{"formula": "orthorhombic VMnO4", "sg": "Cmmm", "xc": "SevenNet-0 (machine-learned potential)", "remark": "without LO-TO splitting", "highest zone-center phonon [cm⁻¹]": 709}